DFT results

Crystal; Space group; Case; Theory; Calculated bandgap energy [eV]
Cs2 I6 Th1; P3̄m1; (0001) slab, 6.8 Å film; r2SCAN meta-GGA; 3.63
Ag2 Mg6 Pt1; P3̄m1; (101̄0) slab, 4.1 Å film; r2SCAN meta-GGA; 0.00
Ag2 Ge1 Hg1 Te4; I4̄2m; (100) slab, 9.5 Å film; HSE06 hybrid DFT; 0.70
Rh1 Ru1 Ti2; Fm3̄m; (110) slab, 4.3 Å film; HSE06 hybrid DFT; 0.00
Cu2 Ga1 Ni3; Cmmm; (100) slab, 5.5 Å film; HSE06 hybrid DFT; 0.00
Pd2 Sb1 Sr1; Pnma; (001) slab, 9.5 Å film; DFT-LDA; 0.00
Ga1 Mo1 O4; I4₁md; (110) slab, 6.9 Å film; HSE03; 0.92
Ni3 Sc2 Si1; P6₃/mmc; (101̄0) slab, 8.6 Å film; HSE06 hybrid DFT; 0.00
Li2SrAg2P2; R-3m; -; MS-B86bl; 0.00
Bi4 S1 Y5; I4/m; (110) slab, 6.8 Å film; HSEsol; 0.00
RbInPo; Cmcm; (110) surface, 8.9 Å film; HSE03; 0.57
Mo3 Nb3 W2; P1̄; -; HISS; 0.00
ordered Cs₀.₅Na₀.₅MgBi; P4mm; -; B1WC; 0.85
Ge2 Pt2 Zn1; P3̄m1; -; HISS; 0.00
Cd2 S3 Zn1; P6₃mc; (101̄0) slab, 6.9 Å film; HSE06 hybrid DFT; 2.74
Au2 Si2 Th1; I4/mmm; -; r2SCAN+SOC; 0.00